DFT results

Crystal; Symmetry; Theory; Net moment with spins free to turn [μB per formula unit]
Cr6SbSe5; P-62m, no. 189; r2SCAN+rVV10, by a search for non-collinear orders; 23.00
Fe3(PO4)(OH)6·3H2O; R3m, no. 160; r2SCAN+U+rVV10, by a search for non-collinear orders; 0.00